Simulation summary

r2SCAN on HSE06 geometries predicts that the (C_O + Mg_Hf) complex in hafnium oxide HfO2 (Pca2_1, orthorhombic) (charge +1, spin 1/2, on the O site with 3 Hf at a mean 2.10 Å, about C1 symmetry, nucleus: O with 1 C at 1.41 Å, 2 Hf at 2.16 to 2.32 Å and 1 Mg at 2.34 Å, 1.41 Å from the atom with the most spin) (remark: the electron may be partly the host's own) has a quadrupole coupling eQVzz/h of ¹⁷O of -7.73 MHz and a net spin on the atom (in its Voronoi cell) of 0.080 electrons.